First-principles data

Task: estimate the r2SCAN+rVV10 result for a surface Zn atom (bonded to 4 O; 1.3 Å below the adsorbate-free surface's top heavy atom) beside the adsorbed product of the step OH* + H2O2 → OOH* + H2O on hydroxylated w-ZnO(0001) with a bridging OH coverage of 5.6 nm⁻² (coverage 0.92 per nm²) (remark: the slab has an unscreened polarization field; the product may have lower forms).
Answer: min. Zn-O bond distance 1.95 Å and largest bond length d(Zn–O) 2.09 Å